Simulation summary

We ran r2SCAN on an O atom (neighbours Ga at 1.85 Å (which has 5 O), Ga at 1.87 Å (5 O), In at 2.11 Å (6 O)) in a-InGaZnO (In:Ga:Zn = 1:2:1) (pristine structure from quench run 7) (remark: not checked against measurements; a learned potential made the glass) and found that its O 1s binding energy shift without final-state effects, relative to the O average in the defect-free film is -0.72 eV.
When an O atom (bonded to 2 In and 2 Ga; to 1 In and 2 Ga without the defect; 2.00 Å from the defect) at an O vacancy with one H 3.6 Å away (charge -1; as H on metal; the missing O was bonded to 1 In and 2 Ga; the metals nearest to the vacant site are In at 1.5 Å, Ga at 1.7 Å, In at 2.5 Å, Ga at 3.0 Å and Ga at 3.3 Å) in amorphous In-Ga-O with In:Ga = 1:2 is calculated with r2SCAN (remark: not checked against measurements; a learned potential made the glass; metals trap two of the electrons, and in HSE06 such forms are almost never as stable as charge +1; without the cell's charged background, about 0.2 eV higher per unit of positive charge; with the core hole its sign may differ), the O 1s binding energy shift without final-state effects, relative to the O average in the defect-free film is 0.23 eV and the O 1s BE shift (initial state only, same atom, defective minus pristine) is 0.46 eV.
When an O atom (bonded to 4 In; 3.55 Å from the defect) at interstitial H (charge +1; as a hydroxyl; nearest metals In at 2.6 Å, In at 2.7 Å, In at 2.7 Å, In at 2.8 Å and In at 2.8 Å) in amorphous In-Zn-O with In:Zn = 5:1 is calculated with r2SCAN (remark: not checked against measurements; a learned potential made the glass; without the cell's charged background, about 0.2 eV higher per unit of positive charge; with the core hole its sign may differ), the O 1s binding energy shift without final-state effects, relative to the O average in the defect-free film is -0.05 eV and the O 1s BE shift (initial state only, same atom, defective minus pristine) is 0.01 eV.
We ran r2SCAN on an O atom (bonded to 4 In; 2.95 Å from the defect) at an O vacancy with one H 3.1 Å away (charge -1; as H on metal; the missing O was bonded to 3 In; the metals nearest to the vacant site are In at 1.5 Å, In at 2.1 Å, In at 2.4 Å, Zn at 2.4 Å and In at 3.6 Å) in amorphous In-Zn oxide (In:Zn = 2:1) (remark: not checked against measurements; a learned potential made the glass; it may ionize in a larger cell; metals trap two of the electrons, and in HSE06 such forms are almost never as stable as charge +1; includes a lasting rearrangement of the glass; without the cell's charged background, about 0.2 eV higher per unit of positive charge; with the core hole its sign may differ) and found that its O 1s binding energy shift without final-state effects, relative to the O average in the defect-free film is 0.04 eV and its O 1s BE shift (initial state only, same atom, defective minus pristine) is -0.01 eV.
When an O atom (bonded to 2 In and 2 Ga; 3.06 Å from the defect) at an O vacancy with one H 3.3 Å away (charge -1; as H on metal; the missing O was bonded to 1 In and 2 Ga; the metals nearest to the vacant site are In at 1.5 Å, Ga at 1.7 Å, Ga at 2.7 Å, Ga at 3.5 Å and In at 3.7 Å) in amorphous In-Ga oxide (In:Ga = 1:1) is calculated with r2SCAN (remark: not checked against measurements; a learned potential made the glass; metals trap two of the electrons, and in HSE06 such forms are almost never as stable as charge +1; without the cell's charged background, about 0.2 eV higher per unit of positive charge; with the core hole its sign may differ), the O 1s binding energy shift without final-state effects, relative to the O average in the defect-free film is 0.28 eV and the O 1s BE shift (initial state only, same atom, defective minus pristine) is -0.20 eV.
When an O atom (bonded to 1 In, 1 Ga and 2 Zn; 2.70 Å from the defect) at an O vacancy (charge +2; the missing O was bonded to 2 In, 1 Ga and 1 Zn; nearest metals In at 2.0 Å, Zn at 2.0 Å, In at 2.4 Å, Ga at 2.6 Å and Ga at 3.6 Å) in a-InGaZnO (In:Ga:Zn = 2:3:1) is calculated with r2SCAN (remark: not checked against measurements; a learned potential made the glass; without the cell's charged background, about 0.2 eV higher per unit of positive charge; with the core hole its sign may differ), the O 1s binding energy shift without final-state effects, relative to the O average in the defect-free film is 0.83 eV and the O 1s BE shift (initial state only, same atom, defective minus pristine) is 0.13 eV.
We ran r2SCAN on an O atom (neighbours Ga at 1.84 Å (which has 4 O), Zn at 1.97 Å (3 O), In at 2.08 Å (4 O); 2.7 Å from the defect) at an O vacancy holding one H (charge +1; as H on metal; the missing O was bonded to 2 In and 1 Zn; nearest metals In at 2.0 Å, Zn at 2.1 Å, In at 2.1 Å, Zn at 2.9 Å and Ga at 3.6 Å) in a-InGaZnO (In:Ga:Zn = 2:1:2) (remark: not checked against measurements; a learned potential made the glass; without the cell's charged background, about 0.2 eV higher per unit of positive charge; with the core hole its sign may differ) and found that its O 1s binding energy shift without final-state effects, relative to the O average in the defect-free film is 0.17 eV and its O 1s BE shift (initial state only, same atom, defective minus pristine) is 0.56 eV.
When an O atom (bonded to 4 Zn; 3.27 Å from the defect) at an O vacancy (charge +2; the missing O was bonded to 2 In and 2 Zn; nearest metals Zn at 2.1 Å, Zn at 2.5 Å, In at 2.5 Å, Zn at 2.9 Å and In at 2.9 Å) in amorphous In-Zn-O with In:Zn = 1:3 is calculated with r2SCAN (remark: not checked against measurements; a learned potential made the glass; includes a lasting rearrangement of the glass; without the cell's charged background, about 0.2 eV higher per unit of positive charge; with the core hole its sign may differ), the O 1s binding energy shift without final-state effects, relative to the O average in the defect-free film is 0.39 eV and the O 1s BE shift (initial state only, same atom, defective minus pristine) is 0.19 eV.
We ran r2SCAN on an O atom (bonded to 1 In, 1 Ga and 1 Zn; 2.83 Å from the defect) (the higher in shift of 2 such) at an O vacancy holding two H (charge 0; as two H on metals; the missing O was bonded to 3 In and 1 Ga; nearest metals Ga at 1.9 Å, In at 2.3 Å, In at 2.4 Å, In at 2.8 Å and Zn at 3.3 Å) in reduced-density amorphous InGaZnO4 (ρ = 5.53 g cm⁻³) (remark: not checked against measurements; a learned potential made the glass; includes a lasting rearrangement of the glass; with the core hole its sign may differ) and found that its O 1s binding energy shift without final-state effects, relative to the O average in the defect-free film is 0.18 eV and its O 1s BE shift (initial state only, same atom, defective minus pristine) is -0.01 eV.
We ran r2SCAN on an O atom (bonded to 3 Ga and 1 Zn; to 3 Ga without the defect; 3.56 Å from the defect) at an O vacancy holding two H (charge +2; as one H on metal and a hydroxyl; the missing O was bonded to 3 Ga; nearest metals Ga at 1.8 Å, Ga at 1.8 Å, Ga at 2.5 Å, Ga at 3.3 Å and Ga at 3.4 Å) in amorphous Ga-Zn-O with Ga:Zn = 5:1 (remark: not checked against measurements; a learned potential made the glass; without the cell's charged background, about 0.2 eV higher per unit of positive charge; with the core hole its sign may differ) and found that its O 1s binding energy shift without final-state effects, relative to the O average in the defect-free film is 0.82 eV and its O 1s BE shift (initial state only, same atom, defective minus pristine) is 0.59 eV.
When an O atom (bonded to 4 Zn; 2.88 Å from the defect) at an O vacancy (charge 0; the missing O was bonded to 1 Ga and 3 Zn; nearest metals Zn at 1.4 Å, Zn at 1.8 Å, Zn at 1.8 Å, Ga at 3.2 Å and Zn at 3.2 Å) in amorphous Ga-Zn-O with Ga:Zn = 1:2 is calculated with r2SCAN (remark: not checked against measurements; a learned potential made the glass; includes a lasting rearrangement of the glass; with the core hole its sign may differ), the O 1s binding energy shift without final-state effects, relative to the O average in the defect-free film is -0.65 eV and the O 1s BE shift (initial state only, same atom, defective minus pristine) is -0.31 eV.
We ran r2SCAN on an O atom (bonded to 1 In and 3 Zn; 2.97 Å from the defect) at an O vacancy holding one H (charge +1; as H on metal; the missing O was bonded to 2 In and 2 Zn; nearest metals Zn at 1.9 Å, In at 2.3 Å, Zn at 2.6 Å, In at 2.7 Å and Zn at 3.1 Å) in amorphous In-Zn-O with In:Zn = 1:2 (remark: not checked against measurements; a learned potential made the glass; without the cell's charged background, about 0.2 eV higher per unit of positive charge; with the core hole its sign may differ) and found that its O 1s binding energy shift without final-state effects, relative to the O average in the defect-free film is 0.24 eV and its O 1s BE shift (initial state only, same atom, defective minus pristine) is 0.26 eV.
When an O atom (bonded to 2 Ga and 1 Zn; 3.51 Å from the defect) at interstitial H (charge +1; as a hydroxyl; nearest metals Zn at 2.4 Å, Ga at 2.5 Å, Ga at 2.8 Å, Ga at 2.8 Å and Ga at 2.9 Å) in amorphous Ga-Zn-O with Ga:Zn = 2:1 is calculated with r2SCAN (remark: not checked against measurements; a learned potential made the glass; includes a lasting rearrangement of the glass; without the cell's charged background, about 0.2 eV higher per unit of positive charge; with the core hole its sign may differ), the O 1s binding energy shift without final-state effects, relative to the O average in the defect-free film is -0.66 eV and the O 1s BE shift (initial state only, same atom, defective minus pristine) is -0.03 eV.
We ran r2SCAN on an O atom (bonded to 3 In and 1 Ga; 2.96 Å from the defect) at an O vacancy holding one H (charge +1; as H on metal; the missing O was bonded to 4 In; nearest metals In at 2.0 Å, In at 2.2 Å, In at 2.3 Å, In at 2.6 Å and In at 3.6 Å) in amorphous In-Ga-O with In:Ga = 2:1 (remark: not checked against measurements; a learned potential made the glass; without the cell's charged background, about 0.2 eV higher per unit of positive charge; with the core hole its sign may differ) and found that its O 1s binding energy shift without final-state effects, relative to the O average in the defect-free film is 0.12 eV and its O 1s BE shift (initial state only, same atom, defective minus pristine) is 0.03 eV.
When an O atom (bonded to 3 Ga; 3.73 Å from the defect) at interstitial H (charge +1; as a hydroxyl; nearest metals Ga at 2.4 Å, Ga at 2.4 Å, Zn at 2.4 Å, Ga at 2.8 Å and Zn at 3.1 Å) in a-InGaZnO (In:Ga:Zn = 1:4:1) is calculated with r2SCAN (remark: not checked against measurements; a learned potential made the glass; without the cell's charged background, about 0.2 eV higher per unit of positive charge; with the core hole its sign may differ), the O 1s binding energy shift without final-state effects, relative to the O average in the defect-free film is 0.24 eV and the O 1s BE shift (initial state only, same atom, defective minus pristine) is 0.17 eV.
When an O atom (bonded to 3 Ga; 2.93 Å from the defect) at an O vacancy (charge 0; the missing O was bonded to 3 Ga; nearest metals Ga at 1.4 Å, Ga at 1.8 Å, Ga at 2.2 Å, Ga at 3.4 Å and Ga at 3.4 Å) in amorphous In-Ga-O with In:Ga = 1:5 is calculated with r2SCAN (remark: not checked against measurements; a learned potential made the glass; with the core hole its sign may differ), the O 1s binding energy shift without final-state effects, relative to the O average in the defect-free film is 0.12 eV and the O 1s BE shift (initial state only, same atom, defective minus pristine) is 0.24 eV.